Computed values

MgZrO3 (R-3), temperature: 300, grain: 20 by Boltzmann equation in the hybrid HSE06 -> average lattice thermal conductivity at 300 K from the Boltzmann transport equation (HSE06) 8.63 W/mK, HSE06 Boltzmann-transport lattice thermal conductivity κ_l along the poorest-conducting direction at 300 K 8.56 W/mK, ratio of κ_L along the most conductive direction to that along the least conductive at 300 K (Boltzmann transport, HSE06) 1.03, average phonon linewidth as a percentage of frequency at 300 K from a BTE calculation at the HSE06 level 1.98 %, κ_C/(κ_P + κ_C) at 300 K (phonon BTE, HSE06) 4.86 %, average lattice thermal conductivity at 300 K for a grain size of 20 nm (HSE06) 3.23 W/mK
FeO6SrTe (#5), temperature: 300 by Boltzmann equation in the hybrid HSE06 (remark: without scattering by spins) -> average lattice thermal conductivity at 300 K from the Boltzmann transport equation (HSE06) 6.24 W/mK, HSE06 Boltzmann-transport lattice thermal conductivity κ_l along the poorest-conducting direction at 300 K 3.90 W/mK, ratio of κ_L along the most conductive direction to that along the least conductive at 300 K (Boltzmann transport, HSE06) 1.91
Ga4GeSb2Te (#121), temperature: 300 by Boltzmann equation in the hybrid HSE06 -> average lattice thermal conductivity at 300 K from the Boltzmann transport equation (HSE06) 13.02 W/mK, HSE06 Boltzmann-transport lattice thermal conductivity κ_l along the poorest-conducting direction at 300 K 12.04 W/mK, ratio of κ_L along the most conductive direction to that along the least conductive at 300 K (Boltzmann transport, HSE06) 1.12, average phonon linewidth as a percentage of frequency at 300 K from a BTE calculation at the HSE06 level 0.73 %, κ_C/(κ_P + κ_C) at 300 K (phonon BTE, HSE06) 0.69 %
α-MnNaO2, temperature: 300 by Boltzmann equation in the hybrid HSE06 (remark: without scattering by spins) -> average lattice thermal conductivity at 300 K from the Boltzmann transport equation (HSE06) 12.53 W/mK, HSE06 lattice thermal conductivity along the least conductive direction at 300 K 4.84 W/mK, ratio of the largest to the smallest principal lattice thermal conductivity at 300 K calculated with the HSE06 hybrid functional 5.37
ordered Ga0.5Al0.5As0.5P0.5 (#160), temperature: 300 by Boltzmann equation in the hybrid HSE06 -> average lattice thermal conductivity at 300 K from the Boltzmann transport equation (HSE06) 50.99 W/mK, HSE06 Boltzmann-transport lattice thermal conductivity κ_l along the poorest-conducting direction at 300 K 46.88 W/mK, ratio of κ_L along the most conductive direction to that along the least conductive at 300 K (Boltzmann transport, HSE06) 1.13, average phonon linewidth as a percentage of frequency at 300 K from a BTE calculation at the HSE06 level 0.46 %, κ_C/(κ_P + κ_C) at 300 K (phonon BTE, HSE06) 0.15 %
Al9BCaHfO18 (#176), temperature: 300 by Boltzmann equation in the hybrid HSE06 -> average lattice thermal conductivity at 300 K from the Boltzmann transport equation (HSE06) 5.53 W/mK, HSE06 Boltzmann-transport lattice thermal conductivity κ_l along the poorest-conducting direction at 300 K 4.57 W/mK, ratio of κ_L along the most conductive direction to that along the least conductive at 300 K (Boltzmann transport, HSE06) 1.63, average phonon linewidth as a percentage of frequency at 300 K from a BTE calculation at the HSE06 level 1.29 %, κ_C/(κ_P + κ_C) at 300 K (phonon BTE, HSE06) 19.12 %
O7Pb4Rb2 (#2), temperature: 300 by Boltzmann equation in the hybrid HSE06 -> average lattice thermal conductivity at 300 K from the Boltzmann transport equation (HSE06) 1.59 W/mK, HSE06 Boltzmann-transport lattice thermal conductivity κ_l along the poorest-conducting direction at 300 K 0.84 W/mK, ratio of κ_L along the most conductive direction to that along the least conductive at 300 K (Boltzmann transport, HSE06) 3.45, average phonon linewidth as a percentage of frequency at 300 K from a BTE calculation at the HSE06 level 3.23 %, κ_C/(κ_P + κ_C) at 300 K (phonon BTE, HSE06) 17.87 %
CaGa4O7 (C2/c), temperature: 300 by Boltzmann equation in the hybrid HSE06 -> average lattice thermal conductivity at 300 K from the Boltzmann transport equation (HSE06) 8.44 W/mK, HSE06 Boltzmann-transport lattice thermal conductivity κ_l along the poorest-conducting direction at 300 K 7.12 W/mK, ratio of κ_L along the most conductive direction to that along the least conductive at 300 K (Boltzmann transport, HSE06) 1.54, average phonon linewidth as a percentage of frequency at 300 K from a BTE calculation at the HSE06 level 1.19 %, κ_C/(κ_P + κ_C) at 300 K (phonon BTE, HSE06) 5.40 %
O4SnZr (#13), temperature: 300 by Boltzmann equation in the hybrid HSE06 -> average lattice thermal conductivity at 300 K from the Boltzmann transport equation (HSE06) 13.60 W/mK, HSE06 Boltzmann-transport lattice thermal conductivity κ_l along the poorest-conducting direction at 300 K 11.14 W/mK, ratio of κ_L along the most conductive direction to that along the least conductive at 300 K (Boltzmann transport, HSE06) 1.37, average phonon linewidth as a percentage of frequency at 300 K from a BTE calculation at the HSE06 level 1.33 %, κ_C/(κ_P + κ_C) at 300 K (phonon BTE, HSE06) 2.87 %
normal spinel Al2MgO4, temperature: 300 by Boltzmann equation in the hybrid HSE06 -> average lattice thermal conductivity at 300 K from the Boltzmann transport equation (HSE06) 36.16 W/mK, HSE06 Boltzmann-transport lattice thermal conductivity κ_l along the poorest-conducting direction at 300 K 36.16 W/mK, ratio of κ_L along the most conductive direction to that along the least conductive at 300 K (Boltzmann transport, HSE06) 1.00, average phonon linewidth as a percentage of frequency at 300 K from a BTE calculation at the HSE06 level 0.80 %, κ_C/(κ_P + κ_C) at 300 K (phonon BTE, HSE06) 3.00 %; vs measured: thermal conductivity = 14.6 W/(m K) (spinel, 300 K)
MgHg2CdS4 (I-42m), temperature: 300 by Boltzmann equation in the hybrid HSE06 -> average lattice thermal conductivity at 300 K from the Boltzmann transport equation (HSE06) 1.87 W/mK, HSE06 Boltzmann-transport lattice thermal conductivity κ_l along the poorest-conducting direction at 300 K 1.46 W/mK, ratio of κ_L along the most conductive direction to that along the least conductive at 300 K (Boltzmann transport, HSE06) 1.43, average phonon linewidth as a percentage of frequency at 300 K from a BTE calculation at the HSE06 level 2.61 %, κ_C/(κ_P + κ_C) at 300 K (phonon BTE, HSE06) 6.14 %
AlAsSZn (#31), temperature: 300, grain: 20 by Boltzmann equation in the hybrid HSE06 -> average lattice thermal conductivity at 300 K from the Boltzmann transport equation (HSE06) 17.25 W/mK, HSE06 Boltzmann-transport lattice thermal conductivity κ_l along the poorest-conducting direction at 300 K 16.82 W/mK, ratio of κ_L along the most conductive direction to that along the least conductive at 300 K (Boltzmann transport, HSE06) 1.06, average phonon linewidth as a percentage of frequency at 300 K from a BTE calculation at the HSE06 level 0.99 %, κ_C/(κ_P + κ_C) at 300 K (phonon BTE, HSE06) 0.48 %, average lattice thermal conductivity at 300 K for a grain size of 20 nm (HSE06) 3.027 W/mK
scheelite CaO4W, temperature: 300 by Boltzmann equation in the hybrid HSE06 -> average lattice thermal conductivity at 300 K from the Boltzmann transport equation (HSE06) 2.37 W/mK, HSE06 Boltzmann-transport lattice thermal conductivity κ_l along the poorest-conducting direction at 300 K 2.30 W/mK, ratio of κ_L along the most conductive direction to that along the least conductive at 300 K (Boltzmann transport, HSE06) 1.05, average phonon linewidth as a percentage of frequency at 300 K from a BTE calculation at the HSE06 level 3.16 %, κ_C/(κ_P + κ_C) at 300 K (phonon BTE, HSE06) 14.64 %; vs measured: thermal conductivity = 4.6 W/(m K) (single crystal)
Na3AlAs2 (Ibam), temperature: 300 by Boltzmann equation in the hybrid HSE06 -> average lattice thermal conductivity at 300 K from the Boltzmann transport equation (HSE06) 1.08 W/mK, HSE06 Boltzmann-transport lattice thermal conductivity κ_l along the poorest-conducting direction at 300 K 0.95 W/mK, ratio of κ_L along the most conductive direction to that along the least conductive at 300 K (Boltzmann transport, HSE06) 1.39, average phonon linewidth as a percentage of frequency at 300 K from a BTE calculation at the HSE06 level 6.50 %, κ_C/(κ_P + κ_C) at 300 K (phonon BTE, HSE06) 21.00 %
KLi2P (Pmmn), temperature: 300 by Boltzmann equation in the hybrid HSE06 -> average lattice thermal conductivity at 300 K from the Boltzmann transport equation (HSE06) 2.91 W/mK, HSE06 Boltzmann-transport lattice thermal conductivity κ_l along the poorest-conducting direction at 300 K 1.59 W/mK, ratio of κ_L along the most conductive direction to that along the least conductive at 300 K (Boltzmann transport, HSE06) 2.92, average phonon linewidth as a percentage of frequency at 300 K from a BTE calculation at the HSE06 level 2.60 %, κ_C/(κ_P + κ_C) at 300 K (phonon BTE, HSE06) 5.00 %
IrMg3O6 (#148), temperature: 300 by Boltzmann equation in the hybrid HSE06 (remark: without scattering by spins) -> average lattice thermal conductivity at 300 K from the Boltzmann transport equation (HSE06) 4.31 W/mK, HSE06 Boltzmann-transport lattice thermal conductivity κ_l along the poorest-conducting direction at 300 K 4.16 W/mK, ratio of κ_L along the most conductive direction to that along the least conductive at 300 K (Boltzmann transport, HSE06) 1.05
La2O7Sn2 (#227), temperature: 300 by Boltzmann equation in the hybrid HSE06 -> average lattice thermal conductivity at 300 K from the Boltzmann transport equation (HSE06) 6.47 W/mK, HSE06 Boltzmann-transport lattice thermal conductivity κ_l along the poorest-conducting direction at 300 K 6.47 W/mK, ratio of κ_L along the most conductive direction to that along the least conductive at 300 K (Boltzmann transport, HSE06) 1.00, average phonon linewidth as a percentage of frequency at 300 K from a BTE calculation at the HSE06 level 2.34 %, κ_C/(κ_P + κ_C) at 300 K (phonon BTE, HSE06) 6.97 %
BaHfO9Si3 (#188), temperature: 300 by Boltzmann equation in the hybrid HSE06 -> average lattice thermal conductivity at 300 K from the Boltzmann transport equation (HSE06) 2.60 W/mK, HSE06 Boltzmann-transport lattice thermal conductivity κ_l along the poorest-conducting direction at 300 K 2.15 W/mK, ratio of κ_L along the most conductive direction to that along the least conductive at 300 K (Boltzmann transport, HSE06) 1.64, average phonon linewidth as a percentage of frequency at 300 K from a BTE calculation at the HSE06 level 1.72 %, κ_C/(κ_P + κ_C) at 300 K (phonon BTE, HSE06) 10.45 %
In2O5Ti (#62), temperature: 300 by Boltzmann equation in the hybrid HSE06 -> average lattice thermal conductivity at 300 K from the Boltzmann transport equation (HSE06) 4.95 W/mK, HSE06 Boltzmann-transport lattice thermal conductivity κ_l along the poorest-conducting direction at 300 K 4.12 W/mK, ratio of κ_L along the most conductive direction to that along the least conductive at 300 K (Boltzmann transport, HSE06) 1.39, average phonon linewidth as a percentage of frequency at 300 K from a BTE calculation at the HSE06 level 3.68 %, κ_C/(κ_P + κ_C) at 300 K (phonon BTE, HSE06) 16.63 %
Al6C3N2 (#166), temperature: 300, grain: 20 by Boltzmann equation in the hybrid HSE06 -> average lattice thermal conductivity at 300 K from the Boltzmann transport equation (HSE06) 25.11 W/mK, HSE06 Boltzmann-transport lattice thermal conductivity κ_l along the poorest-conducting direction at 300 K 22.87 W/mK, ratio of κ_L along the most conductive direction to that along the least conductive at 300 K (Boltzmann transport, HSE06) 1.15, average phonon linewidth as a percentage of frequency at 300 K from a BTE calculation at the HSE06 level 1.25 %, κ_C/(κ_P + κ_C) at 300 K (phonon BTE, HSE06) 2.47 %, average lattice thermal conductivity at 300 K for a grain size of 20 nm (HSE06) 9.54 W/mK
O9Ta3Y (#11), temperature: 300 by Boltzmann equation in the hybrid HSE06 -> average lattice thermal conductivity at 300 K from the Boltzmann transport equation (HSE06) 5.26 W/mK, HSE06 Boltzmann-transport lattice thermal conductivity κ_l along the poorest-conducting direction at 300 K 3.97 W/mK, ratio of κ_L along the most conductive direction to that along the least conductive at 300 K (Boltzmann transport, HSE06) 1.87, average phonon linewidth as a percentage of frequency at 300 K from a BTE calculation at the HSE06 level 2.43 %, κ_C/(κ_P + κ_C) at 300 K (phonon BTE, HSE06) 11.77 %
ordered Hg0.75Cd0.25Te (#215), temperature: 300 by Boltzmann equation in the hybrid HSE06 -> average lattice thermal conductivity at 300 K from the Boltzmann transport equation (HSE06) 1.10 W/mK, HSE06 Boltzmann-transport lattice thermal conductivity κ_l along the poorest-conducting direction at 300 K 1.10 W/mK, ratio of κ_L along the most conductive direction to that along the least conductive at 300 K (Boltzmann transport, HSE06) 1.00, average phonon linewidth as a percentage of frequency at 300 K from a BTE calculation at the HSE06 level 6.10 %
ordered Mg0.5Zn0.5Se (#31), temperature: 300 by Boltzmann equation in the hybrid HSE06 -> average lattice thermal conductivity at 300 K from the Boltzmann transport equation (HSE06) 12.99 W/mK, HSE06 Boltzmann-transport lattice thermal conductivity κ_l along the poorest-conducting direction at 300 K 12.40 W/mK, ratio of κ_L along the most conductive direction to that along the least conductive at 300 K (Boltzmann transport, HSE06) 1.13, average phonon linewidth as a percentage of frequency at 300 K from a BTE calculation at the HSE06 level 0.80 %, κ_C/(κ_P + κ_C) at 300 K (phonon BTE, HSE06) 1.00 %
Ca2HfO4 (#55), temperature: 300 by Boltzmann equation in the hybrid HSE06 -> average lattice thermal conductivity at 300 K from the Boltzmann transport equation (HSE06) 8.67 W/mK, HSE06 Boltzmann-transport lattice thermal conductivity κ_l along the poorest-conducting direction at 300 K 5.82 W/mK, ratio of κ_L along the most conductive direction to that along the least conductive at 300 K (Boltzmann transport, HSE06) 2.40, average phonon linewidth as a percentage of frequency at 300 K from a BTE calculation at the HSE06 level 2.01 %, κ_C/(κ_P + κ_C) at 300 K (phonon BTE, HSE06) 4.60 %
NiAs-type MgSe, temperature: 300 by Boltzmann equation in the hybrid HSE06 -> average lattice thermal conductivity at 300 K from the Boltzmann transport equation (HSE06) 4.67 W/mK, HSE06 Boltzmann-transport lattice thermal conductivity κ_l along the poorest-conducting direction at 300 K 4.08 W/mK, ratio of κ_L along the most conductive direction to that along the least conductive at 300 K (Boltzmann transport, HSE06) 1.44, average phonon linewidth as a percentage of frequency at 300 K from a BTE calculation at the HSE06 level 3.03 %, κ_C/(κ_P + κ_C) at 300 K (phonon BTE, HSE06) 3.55 %
ordered Hf0.5Ti0.5O2 (#18), temperature: 300 by Boltzmann equation in the hybrid HSE06 -> average lattice thermal conductivity at 300 K from the Boltzmann transport equation (HSE06) 4.33 W/mK, HSE06 Boltzmann-transport lattice thermal conductivity κ_l along the poorest-conducting direction at 300 K 2.95 W/mK, ratio of κ_L along the most conductive direction to that along the least conductive at 300 K (Boltzmann transport, HSE06) 1.88, average phonon linewidth as a percentage of frequency at 300 K from a BTE calculation at the HSE06 level 3.90 %, κ_C/(κ_P + κ_C) at 300 K (phonon BTE, HSE06) 14.00 %
Ge2O7Sr3 (#139), temperature: 300 by Boltzmann equation in the hybrid HSE06 -> average lattice thermal conductivity at 300 K from the Boltzmann transport equation (HSE06) 7.38 W/mK, HSE06 Boltzmann-transport lattice thermal conductivity κ_l along the poorest-conducting direction at 300 K 4.80 W/mK, ratio of κ_L along the most conductive direction to that along the least conductive at 300 K (Boltzmann transport, HSE06) 1.81, average phonon linewidth as a percentage of frequency at 300 K from a BTE calculation at the HSE06 level 2.50 %, κ_C/(κ_P + κ_C) at 300 K (phonon BTE, HSE06) 7.00 %
SiTe (#36), temperature: 300 by Boltzmann equation in the hybrid HSE06+D3 -> average lattice thermal conductivity at 300 K from the Boltzmann transport equation (HSE06) 9.07 W/mK, HSE06 Boltzmann-transport lattice thermal conductivity κ_l along the poorest-conducting direction at 300 K 2.05 W/mK, ratio of κ_L along the most conductive direction to that along the least conductive at 300 K (Boltzmann transport, HSE06) 6.66, average phonon linewidth as a percentage of frequency at 300 K from a BTE calculation at the HSE06 level 0.76 %, κ_C/(κ_P + κ_C) at 300 K (phonon BTE, HSE06) 0.34 %
Ba2Cu2O10PtSrY2 (#12), temperature: 300 by Boltzmann equation in the hybrid HSE06 (remark: without scattering by spins) -> average lattice thermal conductivity at 300 K from the Boltzmann transport equation (HSE06) 3.39 W/mK, HSE06 Boltzmann-transport lattice thermal conductivity κ_l along the poorest-conducting direction at 300 K 2.52 W/mK, ratio of κ_L along the most conductive direction to that along the least conductive at 300 K (Boltzmann transport, HSE06) 1.54
MnGa2S4 (I-4), temperature: 300 by Boltzmann equation in the hybrid HSE06 (remark: without scattering by spins) -> average lattice thermal conductivity at 300 K from the Boltzmann transport equation (HSE06) 11.80 W/mK, HSE06 Boltzmann-transport lattice thermal conductivity κ_l along the poorest-conducting direction at 300 K 10.30 W/mK, ratio of κ_L along the most conductive direction to that along the least conductive at 300 K (Boltzmann transport, HSE06) 1.44
kesterite Cu2SiTe4Zn, temperature: 300 by Boltzmann equation in the hybrid HSE06 -> average lattice thermal conductivity at 300 K from the Boltzmann transport equation (HSE06) 6.15 W/mK, HSE06 lattice thermal conductivity along the least conductive direction at 300 K 6.05 W/mK, ratio of the largest to the smallest principal lattice thermal conductivity at 300 K calculated with the HSE06 hybrid functional 1.05, HSE06 average phonon linewidth-to-frequency ratio at 300 K 1.3 %, κ_C/(κ_P + κ_C) at 300 K (phonon BTE, HSE06) 1.41 %
O6SbTiTl (#149), temperature: 300 by Boltzmann equation in the hybrid HSE06 -> average lattice thermal conductivity at 300 K from the Boltzmann transport equation (HSE06) 5.52 W/mK, HSE06 Boltzmann-transport lattice thermal conductivity κ_l along the poorest-conducting direction at 300 K 4.95 W/mK, ratio of κ_L along the most conductive direction to that along the least conductive at 300 K (Boltzmann transport, HSE06) 1.17, average phonon linewidth as a percentage of frequency at 300 K from a BTE calculation at the HSE06 level 1.94 %, κ_C/(κ_P + κ_C) at 300 K (phonon BTE, HSE06) 5.09 %